Simulation summary

## InSb2Se (space group P-1), (010) surface, 20.9 Å film
LDA results
ionization potential (IP): 5.0 eV

## K2NiF4-type Ca2SiO4(100) surface, d_slab = 8.9 Å
HSEsol results
ionization potential (IP): 5.0 eV